DFT results

Crystal & Symmetry & System & Theory & Remark & Result & experimental value \\
\hline
VMg4N4 & P-43m, no. 215 & +2.4% biaxial strain in the (001) plane, other dimensions held & PBEsol & - & magnetic moment 0.11 μB/atom & - \\
InGaSb2 & P3m1 & - & HSE03 & - & theoretical band gap 0.00 eV & Ga0.5In0.5Sb (alloy, F-43m): band gap = 0.43 eV \\
TiHfY2O7 & Cm, no. 8 & - & PW91 & doubtful & electron effective mass 4.19 m_e & - \\
TlBiCr2O6 & Pmm2 & - & PBEsol & - & magnetic moment 0.40 μB/atom & - \\
2H delafossite CuAlO2 & - & at 3 GPa & HSE06 & - & theoretical smallest direct gap 3.980 eV & - \\
AlLaPAs & P3m1, no. 156 & - & MACE-MPA-0 (machine-learned potential) & - & volume 28.4 Å³/atom & - \\
W2Ta3C5 & R-3m, no. 166 & - & LDA & - & density of states within about 0.2 eV of the Fermi level 0.323 states/eV per atom & - \\
Hf2Ti2CN3 & Cm & - & PBE & - & volume 10.9 Å³/atom & - \\
NbTiN2 & P4/mmm, no. 123 & - & rSCAN & - & density of states within about 0.2 eV of the Fermi level 0.454 states/eV per atom; mean Fermi velocity 7.797 10⁵ m/s & - \\
ordered W0.5Mo0.5O3 & Fm-3m, no. 225 & -2.4% biaxial strain in the (001) plane & PBEsol & - & theoretical smallest direct gap 0.282 eV & - \\
SnS2 & Pa-3, no. 205 & - & optB88-vdW & - & volume 22.4 Å³/atom & - \\
Ni6SbS2 & I4mm, no. 107 & - & LDA & - & density of states within about 0.2 eV of the Fermi level 0.773 states/eV per atom & - \\
LiAgCl2 & P4/mmm & - & PET-MAD-S 1.6 (machine-learned potential) & without LO-TO splitting & highest zone-center phonon 207 cm-1 & - \\
MoS2 & - & nanosheet, +1.2% biaxial strain in its plane & REBO (force field) & - & lowest optical phonon at the zone centre (negative if imaginary) 281.8 cm⁻¹ & - \\
In3P2As & P3m1, no. 156 & P3m1 order with 17% unlike pairs & MACE-MPA-0+D3(BJ) (machine-learned potential) & - & formation energy -0.18 eV/atom & - \\
ordered Hf0.25Ti0.75Si0.5Ge0.5 & Pm, no. 6 & at 6 GPa & MACE-MPA-0 (machine-learned potential) & - & volume 15.4 Å³/atom & - \\